{"compound": "alpha-quartz O2Si", "space_group": "P3_221", "system": "F interstitial defect (F_i), total magnetic moment 0 μB for q = +1 and 1 μB for q = 0, metastable configuration at q = +1", "method": "HSE06 hybrid DFT", "remark": "the same atoms are lower as another defect", "(0/+1) donor level above the valence band [eV]": 0.72, "(0/+1) donor level below the conduction band [eV]": 7.10}
{"compound": "polar orthorhombic (Pca21) Hf0.5Zr0.5O2 with Sr on 3.12% of the cation sites and compensating vacancies on 1.56% of the O sites", "system": "(111) film at -3% biaxial strain, one quasi-random Zr16Hf15SrO63 cell, uniform polarization reversal through the tetragonal structure", "method": "r2SCAN+rVV10", "remark": "the tetragonal structure is distorted", "average relative displacement of anions and cations on polarization reversal [Å]": 0.540, "path-averaged Z* per anion [e]": -1.97}
{"compound": "MgO(100), initially bare, with O swapped for 2 F at 8.5 nm⁻²", "system": "recoil ejection of MgF4 from the surface, kick along the outward normal to the group MgF4 as a whole with ligands that it shared with its neighbours, which has 1 Mg-O and 6 F-Mg bonds to the surface and whose Mg is outermost, 1.41 nm² cell at 0 K, one trajectory after a recoil of 11.25 eV, the departing fragment being the kicked atoms with any ligands that hung on them, less any that have broken away", "method": "r2SCAN molecular dynamics", "sum of the atomic-sphere magnetic moments of the departing fragment at 12.87 fs [Bohr magnetons]": 0.00, "sum of the atomic-sphere magnetic moments of the departing fragment at 25.16 fs [Bohr magnetons]": 0.00, "sum of the atomic-sphere magnetic moments of the departing fragment at 42.96 fs [Bohr magnetons]": 0.00, "sum of the atomic-sphere magnetic moments of the departing fragment at 65.77 fs [Bohr magnetons]": 0.00, "sum of the atomic-sphere magnetic moments of the departing fragment at 95.77 fs [Bohr magnetons]": 0.00, "sum of the atomic-sphere magnetic moments of the departing fragment at 146.77 fs [Bohr magnetons]": 0.00}
{"compound": "reaction Rh(cod)(Cp)* → Rh(cyclo[CCH2CH2CHCHCH2CH2CH])(Cp)* + H* on Rh(211) precovered with 1.1 (Cp) per nm²", "system": "1.78 nm² cell, cod: 1,5-cyclooctadiene", "method": "harmonic transition-state theory on r2SCAN+rVV10//rev-vdW-DF2", "remark": "the same calculation in rev-vdW-DF2 missed its lab check on clean surfaces' barriers; the slab's lower magnetic state isn't used; may be too fast, as any rise to the separated fragments isn't counted", "log10 γ (reaction probability per gas-phase collision with the surface, no blocking by the layer, 300 °C)": 0.0}
{"compound": "Pd_Co in CoSi(100) (Co/Si-terminated, site depth 0.9 Å)", "method": "BEEF-vdW on rescaled rev-vdW-DF2 geometries", "remark": "the same calculation in rev-vdW-DF2 missed its lab check on pure metals; the clean slab may be magnetic", "Pd-for-Co substitutional energy E_subst (reference states: pure solid Pd, pure ferromagnetic solid Co) [eV]": 0.21}
{"compound": "outward O diffusion at Ru(10-11)", "system": "O coverage 4.5 atoms/nm² (3 per cell), most weakly bound atom moving from its most stable subsurface site (depth ≤ 2.15 Å) to its most stable surface site, the rest staying adsorbed", "method": "rev-vdW-DF2 + harmonic transition-state theory", "remark": "not checked against measurements", "log₁₀ rate constant (s⁻¹) at 200 °C": 9.4, "log₁₀ rate constant (s⁻¹) at 300 °C": 10.1, "log₁₀ rate constant (s⁻¹) at 400 °C": 10.5}
{"compound": "amorphous InGaO_x (In/Ga = 1/1)", "system": "O atom (bonded to 2 In and 1 Ga; 2.14 Å from the defect) at interstitial H (charge -1; as a hydroxyl; nearest metals In at 2.4 Å, Ga at 2.6 Å, In at 2.8 Å, Ga at 3.1 Å and Ga at 3.3 Å)", "method": "r2SCAN meta-GGA", "remark": "not checked against measurements; a learned potential made the glass; metals trap two of the electrons, and in HSE06 such forms are almost never as stable as charge +1; without the cell's charged background, about 0.2 eV higher per unit of positive charge; with the core hole its sign may differ", "initial-state oxygen 1s core-electron binding energy minus its mean value in the film without defects [eV]": -0.81, "O 1s binding energy shift in the initial-state approximation, relative to the same atom without the defect [eV]": -1.09}
{"compound": "YAG (Al5O12Y3)", "space_group": "Ia-3d", "system": "Co interstitial defect (Co_i)", "method": "HSE06 hybrid DFT", "remark": "this charge state isn't settled", "distance between Co and its nearest neighbor O in the +3 charge state [Å]": 1.71, "distance between Co and its nearest neighbor O in the +2 charge state [Å]": 1.84, "distance between Co and its nearest neighbor O in the +1 charge state [Å]": 1.84, "distance between Co and its nearest neighbor O in the 0 charge state [Å]": 1.82}
{"compound": "clean Pt(111) surface", "system": "Cl atom (bonded to Mo, and to Pt of the surface; Cl-Mo 2.37 Å, Cl-surface Pt 2.53 Å) of intact adsorbed MoO2Cl2, adsorbate coverage of 0.94 per nm²", "method": "RPBE ΔSCF on r2SCAN+rVV10 geometries", "remark": "its lab check passed, but had no case like this; partly dissociated, with a bond stretched by over 18%", "Cl 2p3/2 binding energy (referenced to the Fermi level, calibrated to one measured line) [eV]": 198.21}
{"compound": "Si(110):H (1 H per top Si)", "system": "etch step (*Si)(*SiH)SiI2 → the surface without it + SiI2(g) (SiI2 leaving; once the site has reacted with 1 HI), computational cell spanning 1.25 nm² in the surface plane", "method": "HSE06-D3(BJ)//r2SCAN+rVV10 with a ωB97M-V cluster correction", "remark": "not checked against measurements", "reaction energy to the adsorbed final state, before desorption [eV]": 0.42}
{"compound": "gaseous CoCp(CO)(NH3)", "system": "name: ammine(carbonyl)(cyclopentadienyl)cobalt", "method": "binary-encounter-Bethe (BEB) theory on G0W0 levels//ωB97X-D3(BJ)", "remark": "not checked against measurements; a ground state's spin is unsure", "peak value of the total electron ionisation cross-section Q_ion [Å²]": 23.5, "E(σ_max) for electron-impact ionization [eV]": 83}
{"compound": "hydroxylated (-111) surface of monoclinic HfO2 with 2.3 terminal and 2.3 bridging OH groups per nm²", "system": "Si atom (bonded to 2 H and N, and to 2 O of the surface) of intact adsorbed SiH3(NMe2), adsorbate coverage of 0.76 per nm²", "method": "PBEsol ΔSCF on r2SCAN+rVV10 geometries", "remark": "not checked against measurements", "core-level Si 2p3/2 binding-energy shift (relative to Si bonded to 3 H and N in gaseous SiH3(NMe2)) [eV]": -0.59}
{"compound": "the gas-phase dissociative electron attachment e⁻ + Y(OH)(OEt)2 → Y(OH)(OEt)⁻ + OEt", "method": "CCSD(T)//ωB97X-D3(BJ)", "remark": "not checked against measurements; a structure keeps a stray imaginary mode", "thermodynamic threshold (T = 0 K) [eV]": 3.90}
{"compound": "monoclinic O2Zr", "system": "N interstitial defect (N_i), μ_tot(q = +2) = 1 μB, μ_tot(q = +1) = 0 μB", "method": "DD-r2SCAN", "remark": "such values missed their lab check", "lattice relaxation energy in charge state +2, starting from the relaxed structure of charge state +1 [eV]": 1.85, "Huang–Rhys S of the final charge state +2 after a vertical transition at the geometry of charge state +1": 46, "accepting-mode phonon energy ħΩ for charge state +2, along the +2/+1 configuration coordinate [meV]": 36, "lattice relaxation energy in charge state +1, starting from the relaxed structure of charge state +2 [eV]": 2.09, "Huang–Rhys S of the final charge state +1 after a vertical transition at the geometry of charge state +2": 34, "accepting-mode phonon energy ħΩ for charge state +1, along the +2/+1 configuration coordinate [meV]": 59}
{"compound": "amorphous InGaO_x (In/Ga = 1/2)", "system": "O atom (bonded to 1 In and 2 Ga; 2.45 Å from the defect) at interstitial H (charge -1; as H on metal; nearest metals In at 1.8 Å, In at 2.0 Å, Ga at 2.7 Å, Ga at 2.9 Å and Ga at 3.0 Å)", "method": "r2SCAN meta-GGA", "remark": "such values missed their lab check; a learned potential made the glass; usually not the lowest form at this charge; the sign means little, as η is near 1", "¹⁷O quadrupole coupling constant (C_Q) [MHz]": -4.19, "electric-field-gradient (EFG) asymmetry η": 0.98}
{"compound": "La substituting for Al in amorphous Al2O3 sandwiched between Ru(0001) electrodes", "system": "site in the amorphous Al2O3 film with 5 O bonds, 4.1 Å from the electrode's outermost plane at interface 1, 10.5×10¹³ cm⁻²", "method": "LAK", "remark": "one site in one model; the defect moves or rebonds away from this site; only its sign was checked against measurements", "electron Schottky barrier shift (positive if the effective work function rises) [eV]": 0.28}
{"compound": "interstitial Nb inside the layer in free-standing monolayer 2H-MoS2", "method": "HSE06 hybrid DFT", "remark": "the same atoms are lower as another defect; not checked against measurements", "binding energy of the free neutral atom to the sheet (positive if bound) [eV]": 1.89}
{"compound": "bare, unpassivated (110) NiAl", "system": "F atom (in C4F4; bonded to C; F-C 1.37 Å; one of 2 alike) of reacted hexafluorobutadiene (split into 2 × F (on Al) and C4F4 (on Al and Ni)), adsorbate coverage of 1.08 per nm²", "method": "PBEsol ΔSCF on r2SCAN+rVV10 geometries", "remark": "not checked against measurements; other products may be lower", "core-level F 1s binding-energy shift (relative to F bonded to C in gaseous C4F6, a weighted mean over 6 such atoms, after adding the adsorbate-free surface's work function) [eV]": -3.72}
{"compound": "C diffusion along the Σ7 (321)[-111] symmetric tilt grain boundary in fcc Ir", "method": "DFT (PBEsol)", "remark": "the same calculation in r2SCAN missed its lab check", "substitutional C energy relative to the most stable C site there [eV]": 0.90, "relative energy of interstitial C, referenced to the most stable C state there [eV]": 0.00}
{"compound": "the reaction Cu(hfac)(cod)* → Cu(hfac)* + cod* on Al-terminated θ-CuAl2(001) precovered with 1.6 CH3CH(CH2)CH3 per nm²", "system": "1.83 nm² cell, cod: 1,5-cyclooctadiene, hfac: hexafluoroacetylacetonate", "method": "harmonic transition-state theory on r2SCAN+rVV10//rev-vdW-DF2", "remark": "the same calculation in rev-vdW-DF2 missed its lab check on clean surfaces' barriers; the layer has a lower arrangement that the search missed; the saddle has no imaginary mode on a rigid slab; the surface itself rearranges; the layer rearranges into a lower form than its reference; may be too fast, as any rise to the separated fragments isn't counted; further bonds break past the saddle", "log10 γ (reaction probability per gas-phase collision with the surface, no blocking by the layer, 300 °C)": 0.0}
{"compound": "wurtzite AlN", "system": "vacancy–Mg defect pair (VAl–MgAl), μ_tot(q = -2) = 2 μB, μ_tot(q = -3) = 1 μB", "method": "HSE06 hybrid DFT", "remark": "the pair isn't bound at some charges; such barriers missed their lab check, and real ones can be far lower", "Marcus electron-capture barrier, q = -2 [eV]": 1.33, "hole capture barrier from Marcus theory (initial charge state -3) [eV]": 1.56}
{"compound": "aqueous Si-N acid hydrolysis of SiF3-NHSiH3 (SiN cluster model) with H3O⁺", "system": "etchant 1 mol dm⁻³, 1 additional explicit solvent water, associative mechanism", "method": "ωB97M-V/C-PCM//B3LYP-D4", "remark": "this method missed its lab check; with so few waters the barrier may be far off; ωB97M-V's Si-N barriers are far below those from measured etch rates", "free energy of activation ΔG_act (25 °C, max. rise from reactants or any prior minimum) [kJ/mol]": 51.0, "log10(k_Eyring/s⁻¹) per bond at 25 °C with 1 mol/L etchant": 3.9}
{"compound": "Al(C2H5)(acac)/Al-terminated Ni2Al3(10-11)", "system": "acac: acetylacetonate", "method": "rev-vdW-DF2", "longest intra-adsorbate C-O bond length [Å]": 1.50}
{"compound": "amorphous mixed oxide of indium, gallium and zinc in the atomic proportions 2:1:3", "system": "O atom (bonded to 2 Ga and 1 Zn; 3.17 Å from the defect) at an O vacancy (charge +2; the missing O was bonded to 2 Ga and 1 Zn; nearest metals Ga at 1.4 Å, Zn at 2.2 Å, Ga at 2.5 Å, Zn at 2.7 Å and Zn at 2.8 Å)", "method": "r2SCAN meta-GGA", "remark": "not checked against measurements; a learned potential made the glass; includes a lasting rearrangement of the glass; without the cell's charged background, about 0.2 eV higher per unit of positive charge; with the core hole its sign may differ", "initial-state oxygen 1s core-electron binding energy minus its mean value in the film without defects [eV]": 0.21, "O 1s binding energy shift in the initial-state approximation, relative to the same atom without the defect [eV]": -0.01}